TiNbIn<sub>2</sub> (space group P4/mmm, No. 123)
functional: DFT-r2SCAN
unscreened free-carrier plasma energy ħω_p: 3.65 eV
lowest unscreened intraband plasma energy over electric-field directions: 3.31 eV
lowest volume plasmon energy E<sub>p</sub>: 14.30 eV
solar absorptance at zero transmittance: 46 %
luminous transmittance T<sub>lum</sub> for a 10 nm thin film: 29 %
spectral extent of optical hyperbolicity: 0.00 eV

Sc<sub>5</sub>MgGa<sub>4</sub> (space group P4/mmm, No. 123)
functional: DFT-r2SCAN
unscreened free-carrier plasma energy ħω_p: 2.98 eV
lowest unscreened intraband plasma energy over electric-field directions: 2.11 eV
lowest volume plasmon energy E<sub>p</sub>: 13.97 eV
localised surface plasmon Q factor (−ε<sub>1</sub>/ε<sub>2</sub>) for 633 nm light: 0.12
solar absorptance at zero transmittance: 41 %
luminous transmittance T<sub>lum</sub> for a 10 nm thin film: 19 %

La<sub>2</sub>NiGaSi<sub>2</sub> (space group Imm2, No. 44)
functional: DFT-r2SCAN
unscreened free-carrier plasma energy ħω_p: 2.73 eV
lowest unscreened intraband plasma energy over electric-field directions: 2.36 eV
lowest volume plasmon energy E<sub>p</sub>: 13.72 eV
solar absorptance at zero transmittance: 51 %
luminous transmittance T<sub>lum</sub> for a 10 nm thin film: 27 %
spectral extent of optical hyperbolicity: 0.00 eV

Ag<sub>6</sub>ZnAl<sub>5</sub> (space group C2/m, No. 12)
functional: DFT-r2SCAN
unscreened free-carrier plasma energy ħω_p: 6.48 eV
lowest unscreened intraband plasma energy over electric-field directions: 6.18 eV
lowest volume plasmon energy E<sub>p</sub>: 12.68 eV
localised surface plasmon Q factor (−ε<sub>1</sub>/ε<sub>2</sub>) for 633 nm light: 0.37
solar absorptance at zero transmittance: 28 %
luminous transmittance T<sub>lum</sub> for a 10 nm thin film: 13 %

Ti5MnFe4 (space group P4/mmm)
functional: DFT-r2SCAN
unscreened free-carrier plasma energy ħω_p: 3.84 eV
lowest unscreened intraband plasma energy over electric-field directions: 3.34 eV
lowest volume plasmon energy E<sub>p</sub>: 10.33 eV
solar absorptance at zero transmittance: 44 %
luminous transmittance T<sub>lum</sub> for a 10 nm thin film: 12 %
spectral extent of optical hyperbolicity: 0.00 eV

Mn<sub>2</sub>Sn (space group P6<sub>3</sub>/mmc, No. 194)
functional: DFT-r2SCAN
unscreened free-carrier plasma energy ħω_p: 3.04 eV
lowest volume plasmon energy E<sub>p</sub>: 15.45 eV
localised surface plasmon Q factor (−ε<sub>1</sub>/ε<sub>2</sub>) for 633 nm light: 0.16
solar absorptance at zero transmittance: 44 %
luminous transmittance T<sub>lum</sub> for a 10 nm thin film: 27 %
average interband dielectric loss factor ε″ over the 800–2500 nm band: 37

Zr<sub>6</sub>RuZn (space group I4/mmm, No. 139)
functional: DFT-r2SCAN
unscreened free-carrier plasma energy ħω_p: 3.12 eV
lowest unscreened intraband plasma energy over electric-field directions: 2.62 eV
lowest volume plasmon energy E<sub>p</sub>: 9.95 eV
localised surface plasmon Q factor (−ε<sub>1</sub>/ε<sub>2</sub>) for 633 nm light: 0.19
solar absorptance at zero transmittance: 37 %
luminous transmittance T<sub>lum</sub> for a 10 nm thin film: 20 %

CaMgAgZn (space group F-43m, No. 216)
functional: DFT-r2SCAN
unscreened free-carrier plasma energy ħω_p: 6.41 eV
lowest volume plasmon energy E<sub>p</sub>: 10.55 eV
localised surface plasmon Q factor (−ε<sub>1</sub>/ε<sub>2</sub>) for 633 nm light: 3.0
solar absorptance at zero transmittance: 18 %
luminous transmittance T<sub>lum</sub> for a 10 nm thin film: 51 %
average interband dielectric loss factor ε″ over the 800–2500 nm band: 42